{"formula": "Be2As2Te", "sg": "P2221", "xc": "HSE", "computed direct gap Eg^dir [eV]": 2.22}
{"formula": "Sr2H2IBr", "sg": "P4mm", "xc": "r2SCAN, of the electrons alone, at long wavelengths", "birefringence Δn": 0.002, "n": 1.966}
{"formula": "KPd6B2", "sg": "P-31m", "xc": "r²SCAN", "root-mean-square Fermi speed ⟨v_F²⟩^(1/2) [10⁵ m/s]": 7.98, "intermediate-to-minimum plasma frequency ratio": 3.1}
{"formula": "ScAl2CON", "sg": "R-3m", "xc": "r2SCAN, of the electrons alone, at long wavelengths", "n": 2.589, "birefringence Δn": 0.212}
{"formula": "ScZn2Ge", "sg": "P4/mmm", "xc": "r²SCAN", "ρ [g cm⁻³]": 6.32, "formation energy with respect to competing phases [meV atom⁻¹]": 37, "cohesive energy (E_coh) [eV/atom]": 3.15, "Fermi-level density of states [per eV per atom]": 0.26}
{"formula": "PtMoS", "sg": "P4/nmm", "xc": "r2SCAN+rVV10", "ρ [g cm⁻³]": 11.26, "formation energy with respect to competing phases [meV atom⁻¹]": 250, "cohesive energy (E_coh) [eV/atom]": 5.51, "Fermi-level density of states [per eV per atom]": 0.55}
{"formula": "SrPt2Sn2", "sg": "C2/m", "xc": "r²SCAN", "highest Γ-point phonon frequency without LO–TO splitting [cm⁻¹]": 178, "lowest optical phonon frequency [cm⁻¹]": 63, "vibrational frequency of strontium moving in phase with its own copies [cm⁻¹]": 93}
{"formula": "Y2Rh3Zn14", "sg": "R-3m", "xc": "r²SCAN", "formation energy from the elements [eV/atom]": -0.42}
{"formula": "TlAgI2", "sg": "I4/mcm", "xc": "r2SCAN+rVV10", "effective hole mass mh* along the direction of largest mass [m₀]": 1.03, "VB1–VB2 splitting at the VBM [eV]": 0.44, "smallest splitting between the lowest and next conduction bands near the conduction band minimum [eV]": 1.21, "smallest energy separation to the next band among states near the valence band maximum [eV]": 0.31}
{"formula": "TlLaS2", "sg": "R-3m", "xc": "r2SCAN+rVV10", "static dielectric constant ε0": 21.1}
{"formula": "YCd2InS4", "sg": "P-3m1", "xc": "HSE", "formation energy from the elements [eV/atom]": -1.14}
{"formula": "chalcopyrite In0.5Al0.5As", "sg": "I-42d", "xc": "HSE", "formation energy from the elements [eV/atom]": -0.48}